DFT results

| Compound | Space group | Case | Method | Result |
|---|---|---|---|---|
| tetragonal Nb₂Ir₂GaSb | I4̄2d, No. 122 | H interstitial, optimal growth conditions for forming the defect | r2SCAN with HSE06 band edges | defect formation energy at the valence band maximum (q = +1) 0.55 eV; defect formation energy at the valence band maximum (q = 0) 1.52 eV; defect formation energy at the valence band maximum (q = -1) 3.06 eV |
| tetragonal Cu₂MgGeTe₄ | I4̄2m, No. 121 | H interstitial, optimal growth conditions for forming the defect | r2SCAN+rVV10 with HSE06 band edges | defect formation energy at the valence band maximum (q = +1) 1.34 eV; defect formation energy at the valence band maximum (q = -1) 2.35 eV |
| Lu₃Ga₅O₁₂ garnet | - | vacant Lu site, optimal growth conditions for forming the defect | r2SCAN with HSE06 band edges | defect formation energy at the valence band maximum (q = +3) 6.16 eV; defect formation energy at the valence band maximum (q = -2) 9.21 eV; defect formation energy at the valence band maximum (q = -3) 11.41 eV |
| SiS2-type BeI₂ | - | Fe dopant on a Be site, atomic chemical potentials pinned by the products of host decomposition | r2SCAN+rVV10 with HSE06 band edges | defect formation energy at the valence band maximum (q = +1) 1.04 eV; defect formation energy at the valence band maximum (q = 0) 1.92 eV; defect formation energy at the valence band maximum (q = -1) 5.23 eV; defect formation energy at the valence band maximum (q = -2) 10.55 eV |